Simulation summary

| Crystal | System | Method | Remark | Lower limit of log10 of the uptake rate on Ru(0001) over that on SiOCH (150 °C) | Upper limit of log10 of the uptake rate on Ru(0001) over that on SiOCH (150 °C) |
|---|---|---|---|---|---|
| clean Ru(0001) vs. methylated amorphous SiO2 as a proxy for SiOCH, with Si-CH3 and OH densities of 2.8 and 1.4 nm⁻² | initial uptake of bis(ethylcyclopentadienyl)ruthenium after the inhibitor 2,2,6,6-tetramethyl-3,5-heptanedione (enol) (100 Pa; a full layer wherever it stays), at 10 Pa precursor | transition-state theory on r2SCAN+rVV10 (no better than guessing on published processes) | this method missed its lab check on sticking probabilities; first steps on ideal surfaces, not a film's selectivity; one patch of a glass that a learned potential made; the limits are for a further step that takes 1 s or no time; the slab may have a lower form; this approach missed its lab check on selectivity; uptake on Ru(0001) is rough; uptake on SiOCH may be too high | 4.7 | 8.6 |